Computed values

amorphous SiO2 with 4.1 OH per nm², reaction O-H* + O-Zr(NEt2)3* → (O)2Zr(NEt2)2* + HNEt2 (later ligand exchange; following O-H* + Zr(NEt2)4 → O-Zr(NEt2)3* + HNEt2; the grafted Zr is bonded to one O of the surface), 1.45 nm² cell / HSE06-D3(BJ)//r2SCAN+rVV10 (remark: may be largely strain; one patch of a glass that a learned potential made) / theoretical thin-slab Eg including surface states after reaction and desorption of any gaseous byproduct: 4.78 eV / top of the slab's occupied states referenced to vacuum after the step once any gaseous product has left: -5.99 eV / position of the reacted slab's lowest empty electronic state relative to E_vac after release of any product gas: -1.21 eV